Calculated properties

Task: estimate the r²SCAN+rVV10 result for a cluster of 6 Co atoms on the clean rutile TiO₂(110) surface (putative global minimum, unreacted with the surface) (remark: this method missed its lab check; an atom lies within the surface; includes the cost of raising sunken adatoms to the surface; depends on the slab's thickness).
Answer: −E_form per atom of the adsorbed cluster, relative to isolated adatoms (positive = stable) -0.02 eV and detachment energy of one atom to an isolated adatom 0.04 eV

Task: estimate the HSE06+D3(BJ)//r²SCAN+rVV10 result for Ru_2 on H-terminated Si(100)-(2×1), one H per dimer atom (minimum-energy geometry found, adsorbate–surface reaction allowed) (remark: the same calculation in r2SCAN+rVV10 missed its lab check; an atom lies within the surface; the lowest form lies wholly beneath the top layer; it reacts with the surface, and a lower structure may well be missing).
Answer: −E_form per atom of the adsorbed cluster, relative to isolated adatoms (positive = stable) 0.16 eV and energy released per atom on forming the adsorbed cluster from free gas-phase atoms (positive if exothermic) 4.84 eV

Task: estimate the r²SCAN+rVV10 result for a 2-atom Nb cluster on Ti(0001) (lowest form found, unreacted with the surface) (remark: this method missed its lab check; the slab's magnetism may be an artefact).
Answer: −E_form per atom of the adsorbed cluster, relative to isolated adatoms (positive = stable) 0.35 eV, detachment energy of one atom to an isolated adatom 0.69 eV, E/atom above the bulk metal 1.22 eV and energy released per atom on forming the adsorbed cluster from free gas-phase atoms (positive if exothermic) 5.54 eV

Q: What does PBEsol give for a cluster of 3 iron atoms on a (0001)-oriented 4H-SiC substrate passivated with one H per uppermost Si atom (minimum-energy geometry found, adsorbate–surface reaction allowed) (remark: the same calculation in r2SCAN+rVV10 missed its lab check; it reacts with the surface, and a lower structure may well be missing)?
A: The −E_form per atom of the adsorbed cluster, relative to isolated adatoms (positive = stable) is 0.63 eV, the E/atom above the bulk metal is 2.03 eV and the energy released per atom on forming the adsorbed cluster from free gas-phase atoms (positive if exothermic) is 3.63 eV.

Q: What does PBEsol give for In_2 cluster adsorbed on Pt(111) (putative global minimum, unreacted with the surface) (remark: the same calculation in r2SCAN+rVV10 missed its lab check)?
A: The −E_form per atom of the adsorbed cluster, relative to isolated adatoms (positive = stable) is -0.05 eV, the detachment energy of one atom to an isolated adatom is -0.10 eV and the energy released per atom on forming the adsorbed cluster from free gas-phase atoms (positive if exothermic) is 4.00 eV.

Task: estimate the PBEsol result for a 2-atom Ti cluster on bare monoclinic HfO2(-111) (lowest form found, unreacted with the surface) (remark: the same calculation in r2SCAN+rVV10 missed its lab check; rests on an intact structure that is metastable against reacting with the surface).
Answer: −E_form per atom of the adsorbed cluster, relative to isolated adatoms (positive = stable) 0.62 eV, detachment energy of one atom to an isolated adatom 1.24 eV, E/atom above the bulk metal 2.03 eV and energy released per atom on forming the adsorbed cluster from free gas-phase atoms (positive if exothermic) 3.80 eV

Q: What does HSE06+D3(BJ)//r²SCAN+rVV10 give for a 4-atom Ni cluster on α-cristobalite SiO2(101) with 2.4 OSiMe3 and 2.4 OH per nm² (lowest form found, unreacted with the surface) (remark: the same calculation in r2SCAN+rVV10 missed its lab check; may include a change of the surface itself; an atom lies within the surface; rests on an intact structure that is metastable against reacting with the surface)?
A: The −E_form per atom of the adsorbed cluster, relative to isolated adatoms (positive = stable) is 0.92 eV, the energy released per atom on forming the adsorbed cluster from free gas-phase atoms (positive if exothermic) is 1.80 eV and the E_frag (2 + 2 atoms, fragments adsorbed) is 1.25 eV.

Task: estimate the r²SCAN+rVV10 result for Mn_5 cluster on monolayer MoTe₂ (putative global minimum, unreacted with the surface) (remark: this method missed its lab check; an atom lies within the surface; includes the cost of raising sunken adatoms to the surface; rests on an intact structure that is metastable against reacting with the surface).
Answer: −E_form per atom of the adsorbed cluster, relative to isolated adatoms (positive = stable) -0.76 eV and detachment energy of one atom to an isolated adatom -0.47 eV

Q: What does PBEsol give for Ir_3 on clean InP(110) (minimum-energy geometry found, adsorbate–surface reaction allowed) (remark: the same calculation in r2SCAN+rVV10 missed its lab check; an atom lies within the surface; it reacts with the surface, and a lower structure may well be missing)?
A: The −E_form per atom of the adsorbed cluster, relative to isolated adatoms (positive = stable) is 0.61 eV and the E/atom above the bulk metal is 0.47 eV.

Task: estimate the r²SCAN+rVV10 result for W_2 on H-terminated Ge(100)-(2×1), one H per dimer atom (minimum-energy geometry found, adsorbate–surface reaction allowed) (remark: this method missed its lab check; an atom lies within the surface; includes the cost of raising sunken adatoms to the surface; it reacts with the surface, and a lower structure may well be missing).
Answer: −E_form per atom of the adsorbed cluster, relative to isolated adatoms (positive = stable) 0.60 eV

Q: What does r²SCAN+rVV10 give for Bi_2 on clean TaC(100) (putative global minimum, unreacted with the surface) (remark: this method missed its lab check)?
A: The −E_form per atom of the adsorbed cluster, relative to isolated adatoms (positive = stable) is -0.16 eV, the detachment energy of one atom to an isolated adatom is -0.32 eV and the energy released per atom on forming the adsorbed cluster from free gas-phase atoms (positive if exothermic) is 2.76 eV.

Task: estimate the RPBE result for a 6-atom Zn cluster on bare RuO2(110) (lowest form found, unreacted with the surface) (remark: the same calculation in r2SCAN+rVV10 missed its lab check; the slab's magnetism may be an artefact).
Answer: −E_form per atom of the adsorbed cluster, relative to isolated adatoms (positive = stable) 0.27 eV, detachment energy of one atom to an isolated adatom 0.01 eV, E/atom above the bulk metal -0.03 eV, energy released per atom on forming the adsorbed cluster from free gas-phase atoms (positive if exothermic) 0.78 eV, E_frag (4 + 2 atoms, fragments adsorbed) -0.74 eV and E_frag (3 + 3 atoms, fragments adsorbed) -0.51 eV

Task: estimate the RPBE result for Nb_2 cluster adsorbed on Mo(110) (putative global minimum, unreacted with the surface) (remark: the same calculation in r2SCAN+rVV10 missed its lab check).
Answer: −E_form per atom of the adsorbed cluster, relative to isolated adatoms (positive = stable) 0.26 eV, detachment energy of one atom to an isolated adatom 0.52 eV, E/atom above the bulk metal 0.43 eV and energy released per atom on forming the adsorbed cluster from free gas-phase atoms (positive if exothermic) 5.96 eV

Q: What does r²SCAN+rVV10 give for Mn_6 on clean GaN(10-10) (putative global minimum, unreacted with the surface) (remark: this method missed its lab check; the intact adatom is only metastable; a larger cell may hold a lower, longer shape; the flat form isn't level)?
A: The −E_form per atom of the adsorbed cluster, relative to isolated adatoms (positive = stable) is 0.37 eV and the detachment energy of one atom to an isolated adatom is 0.18 eV.

Task: estimate the r²SCAN+rVV10 result for a 2-atom Ni cluster on W(110), with half a layer of O in threefold hollows (2×1) (lowest form found, unreacted with the surface) (remark: this method missed its lab check).
Answer: −E_form per atom of the adsorbed cluster, relative to isolated adatoms (positive = stable) 0.13 eV, detachment energy of one atom to an isolated adatom 0.27 eV, E/atom above the bulk metal 0.83 eV and energy released per atom on forming the adsorbed cluster from free gas-phase atoms (positive if exothermic) 4.01 eV

Q: What does PBEsol give for Pd_5 on clean GaAs(110) (putative global minimum, unreacted with the surface) (remark: the same calculation in r2SCAN+rVV10 missed its lab check; an atom lies within the surface; a larger cell may hold a lower, longer shape; rests on an intact structure that is metastable against reacting with the surface)?
A: The −E_form per atom of the adsorbed cluster, relative to isolated adatoms (positive = stable) is -0.10 eV, the E/atom above the bulk metal is 0.39 eV, the energy released per atom on forming the adsorbed cluster from free gas-phase atoms (positive if exothermic) is 4.06 eV and the E_frag (3 + 2 atoms, fragments adsorbed) is -0.15 eV.